r2SCAN meta-GGA gives Mn<sub>3</sub>Si [No. 221] a net spin moment of 2.17 μB per atom.

HSE06+D3(BJ) predicts that C14H14N4O6 [P-1] (+1.5% uniaxial strain along [100]) has a calculated minimum vertical band gap of 3.575 eV.

SevenNet-0 (machine-learned potential) gives NaTiHfTe4 [Cm] a softest optical mode frequency at q = 0 (negative if unstable) of 26.89 cm^-1.

DFT-LDA gives LiZrRhSi [F-43m] (remark: doubtful) a hole effective mass (harmonic mean over directions) of 0.929 m_e.